Calculated properties

intermetallic WNiIr2 [Pmmm]; DFT-r2SCAN; magnetisation: 0.095 T; spin polarisation at Fermi level: -30 %
intermetallic Fe3Pt12Cu [P4/mmm]; DFT-r2SCAN; magnetisation: 0.71 T; spin polarisation at Fermi level: -7 %
tungsten iron boride WFeB2 [Amm2]; DFT-r2SCAN; magnetisation: 0.70 T; spin polarisation at Fermi level: -16 %
rubidium lithium scandium chloride Rb3LiSc2Cl9 [P-3m1]; r²SCAN+rVV10; magnetisation: 0.030 T; spin polarisation at Fermi level: 100 %
rubidium palladium plutonium oxide Rb2PdPu3O12 [C2/m]; DFT-r2SCAN; magnetisation: 0.15 T; spin polarisation at Fermi level: 93 %
intermetallic La3Zn2 [I4/mmm]; DFT-r2SCAN; magnetisation: 0.042 T; spin polarisation at Fermi level: 17 %
BaEu2(PO4)2 [R-3m]; DFT-r2SCAN; magnetisation: 0.94 T
intermetallic ScNi3 [Pm-3m]; DFT-r2SCAN; magnetisation: 0.15 T; spin polarisation at Fermi level: -78 %
sodium manganese bromide Na2Mn2Br7 [C2/m]; r²SCAN+U+rVV10; magnetisation: 0.30 T
Co4NiPt3 [Immm]; DFT-r2SCAN; magnetisation: 1.12 T; spin polarisation at Fermi level: -70 %
CuCoMnO4 [P4122]; r²SCAN+U; magnetisation: 0.51 T
C4H18Cl3GdN6O8 [C2/c]; r²SCAN+rVV10; magnetisation: 0.20 T